Calculated properties

According to HISS, the (100) surface of In6GaBi2 (space group C2/m) (9.2 Å film) has a calculated bandgap energy of 0.00 eV.
At the r2SCAN+SOC level, a (11$\bar{2}$0) slab of ordered W$_{0.25}$Mo$_{0.75}$Ru (space group P$\bar{6}$m2, #187) (film thickness 5.5 Å) (remark: doubtful: it includes the strain energy of another functional's geometry) shows a surface energy σ of 2.85 J/m2.
According to AM05, a neutral vacant K site (Va$_{K}$) (next to 6 K and 4 Tl) in KTl (space group Cmce, #64) (supercell of 24 atoms) (remark: doubtful) has a net magnetic moment of the simulation cell (spin only) of 0.330 μB and a largest local magnetic moment (spin contribution) of 0.012 μB.
According to r²SCAN, Ta$_{4}$V$_{3}$ (space group C2/m, #12) has a density of states N(E) averaged over approximately E$_{F}$ ± 0.4 eV of 1.434 states/eV per atom.
According to PET-OMAD-S (machine-learned potential), TiNb3Ga2 (space group Cmmm) has a frequency of the lowest Γ-point optical mode (negative values denote imaginary frequencies) of 119.5 cm⁻¹.
At the GGA-PBEsol level, C14 Mg2Lu (space group P63/mmc) shows an incompressibility of 46 GPa.
At the HSE06 level, NbSi$_{6}$Ti$_{5}$ (space group Immm, #71) shows a density of states N(E) averaged over approximately E$_{F}$ ± 0.4 eV of 0.418 states/eV per atom.
According to r²SCAN, a (100) slab of CaGaPt$_{2}$Si (space group P4/nmm, #129) (film thickness 4.1 Å) has a work function φ of 3.78 eV.
At the r²SCAN level, a neutral native N interstitial (N$_{i}$) in GaN$_{8}$Sc$_{5}$Y$_{2}$ (space group C222, #21) (supercell of 32 atoms) shows a displacement d$_{max}$ of the most displaced host atom of 1.061 Å.
According to TM, AlC$_{4}$Ti$_{8}$ (space group C2/m, #12) has a density of states N(E) averaged over approximately E$_{F}$ ± 0.4 eV of 0.596 states/eV per atom.
At the r²SCAN level, Ti substituting for Cu in orthorhombic Cu2GeSe3 (space group Imm2) (1 in 10) shows a density of states N(E) averaged over approximately E$_{F}$ ± 0.4 eV of 0.214 states/eV per atom, a spin polarization near E$_{F}$ of 22.96 %, a net magnetic moment of the simulation cell (spin only) of 1.577 μB and a largest local magnetic moment (spin contribution) of 1.174 μB.
According to LDA, As incorporated on the Bi sublattice (As$_{Bi}$) in BiSbZr$_{6}$ (space group Pm$\bar{3}$, #200) (1-in-4 replacement) (remark: doubtful: it includes the strain energy of another functional's geometry) has a ΔE$_{sub}$ of -0.90 eV.
At the r²SCAN level, a (11$\bar{2}$0) slab of CsSe$_{4}$TlY$_{2}$ (space group P$\bar{6}$m2, #187) (film thickness 8.3 Å) shows a surface energy σ of 0.53 J/m2.
At the OFR2 level, D022 Al$_{3}$Nb (space group I4/mmm, #139) shows a density of states N(E) averaged over approximately E$_{F}$ ± 0.4 eV of 0.168 states/eV per atom.
At the TM level, a film with its surfaces parallel to the (001) planes of N$_{2}$Pt (thickness ~12 Å, Sb replacing the outermost N atoms) shows a VBM depth below vacuum of 3.86 eV.
According to r²SCAN, C$_{2}$V$_{3}$ (space group Cmcm, #63) has a cell volume per atom of 9.7 Å3/atom.